{"formula": "clean Cu(111)", "case": "surface Cu atom (bonded to 9 Cu, and to Ge of the adsorbate; level with the adsorbate-free surface's top heavy atom) beside intact adsorbed Ge(OMe)4, θ = 1.14 nm⁻²", "xc": "PBEsol ΔSCF on r2SCAN+rVV10 geometries", "remark": "its lab check passed, but had no case like this; at best metastable, as a reacted form is lower", "core-level Cu 2p3/2 binding energy (from the Fermi level, calibrated to one measured line) [eV]": 932.90, "core-level Cu 2p3/2 binding-energy shift (relative to the substrate's own line) [eV]": 0.09}